Computed values

When wurtzite GaN with Y on 33.3% of the cation sites ((0001) film at +1% biaxial strain, one quasi-random Ga32Y16N48 cell) is calculated with GGA-PBEsol (remark: the same calculation in HSE06 missed its lab check), the calculated band-gap energy (counting any defect levels) is 1.76 eV.
We ran HSE06 ΔSCF on r2SCAN geometries on an In atom (with a share of the trapped electrons; neighbours O at 2.12, 2.12, 2.17 and 2.31 Å; nearest metal Ga at 2.56 Å; 1.72 Å from the defect) at an O vacancy (charge 0; the missing O was bonded to 1 In, 2 Ga and 1 Zn; nearest metals Ga at 1.6 Å, In at 1.7 Å, Ga at 2.1 Å, Zn at 2.5 Å and Zn at 3.6 Å) in amorphous In-Ga-Zn-O (In:Ga:Zn = 1:2:1) (remark: not checked against measurements; a learned potential made the glass) and found that its XPS chemical shift ΔE_b of the In 3d level relative to its mean in the defect-free film is -0.79 eV.